DFT results

We ran r2SCAN on the (101̄1) surface of rhombohedral AlFe₄Si₃ [#146] and found that its adsorption energy of whole NH3 in r2SCAN is -0.90 eV. We ran r2SCAN on the (01-12) surface of TaMn7Si8 [R3] and found that its adsorption energy of whole NH3 in r2SCAN is -1.09 eV. When the (100) surface of monoclinic ordered Ca₂Sn₀.₅Ge₀.₅ [#11] is calculated with r2SCAN, the adsorption energy of whole NH3 in r2SCAN is -0.81 eV. We ran r2SCAN on the (110) surface of antiperovskite PbSr₃O and found that its adsorption energy of whole NH3 in r2SCAN is -0.65 eV. We ran r2SCAN on the (100) surface of Ba4ZnO [Cmcm] and found that its adsorption energy of whole NH3 in r2SCAN is -0.70 eV. When the (201) surface of orthorhombic Hf₃UC₄ [#65] is calculated with r2SCAN, the adsorption energy of whole NH3 in r2SCAN is -0.87 eV. We ran r2SCAN on the (10-10) surface of ScHfBi2 [P-3m1] and found that its adsorption energy of whole NH3 in r2SCAN is -1.21 eV. We ran r2SCAN on the (110) surface of orthorhombic VTiLiO₄ [#74] and found that its adsorption energy of whole NH3 in r2SCAN is -1.03 eV. When the (301) surface of tetragonal Mg₁₇ScGe₉ [#119] is calculated with r2SCAN, the adsorption energy of whole NH3 in r2SCAN is -1.21 eV. We ran r2SCAN on the (021) surface of orthorhombic Sn₃Ba₉Na₂O₄ [#65] and found that its adsorption energy of whole NH3 in r2SCAN is -0.76 eV. We ran r2SCAN on the (101̄4) surface of rhombohedral TaCaN₂ [#166] and found that its adsorption energy of whole NH3 in r2SCAN is -0.60 eV. When the (101̄2) surface of trigonal HfLa₂N₃ [#164] is calculated with r2SCAN, the adsorption energy of whole NH3 in r2SCAN is -0.74 eV. We ran r2SCAN on the (100) surface of cubic InNi₄Lu [#216] and found that its adsorption energy of whole NH3 in r2SCAN is -1.14 eV. We ran r2SCAN on the (0001) surface of rhombohedral Zr₄SrCN₄ [#166] and found that its adsorption energy of whole NH3 in r2SCAN is -0.93 eV. When the (0001) surface of hexagonal Mn₅Si₃ is calculated with r2SCAN, the adsorption energy of whole NH3 in r2SCAN is -1.22 eV. We ran r2SCAN on the (201) surface of monoclinic WAlO₄ [#12] and found that its adsorption energy of whole NH3 in r2SCAN is -1.97 eV.